Simulation summary

| Crystal | Symmetry | Method | Electron effective mass m* [m0] |
|---|---|---|---|
| Sr4Ga6O12S | I-43m, No. 217 | DFT-PBEsol | 0.41 |